DFT results

[DFT-LDA] NiPdPt2Sn2 [Pm, No. 6] (remark: doubtful: it includes the strain energy of another functional's geometry): mixing energy relative to PdPtSn and NiPtSn in the P21/m structure = 37.93 meV per atom